First-principles data

## GdZrIr2H4 (Amm2), element: H
a learned potential, harmonic, on a structure that the potential relaxed and DFT didn't results
minimum optical mode frequency at Γ from a machine-learning force field (MLFF, imaginary modes negative): 105 cm-1
maximum phonon frequency at Γ from a machine-learned interatomic potential (no NAC): 1835 cm-1
lowest cell-doubling zone-boundary phonon frequency (MLIP, imaginary modes shown as negative): 21 cm-1
most negative phonon frequency (MLIP, 0 if no imaginary modes): 0 cm-1
maximum phonon frequency (machine-learning potential): 1838 cm-1
⟨ωph⟩ (ML potential): 667 cm-1